First-principles data

r2SCAN+rVV10 predicts that a Si atom (in C2H7OSi; bonded to O and 2 C, and to O of the surface) of the adsorbed product of the step O-SiMe2(NMe2)* + H2O → O-SiMe2(OH)* + HNMe2 (earlier: SiMe2(NMe2)2 binds at O-H and loses NMe2 as HNMe2) on amorphous SiO2 with 4.1 OH per nm² (coverage 0.69 per nm²) (remark: one small patch, and a learned potential made the glass; the surface is metastable, as it has a lower form; the product may have lower forms) has a bond length Si-O of 1.67 Å, a shortest bond length Si-C of 1.84 Å, a longest bond length Si-C of 1.85 Å, a bond length Si-O (to the surface) of 1.64 Å and a height above the adsorbate-free surface's top heavy atom of 0.3 Å.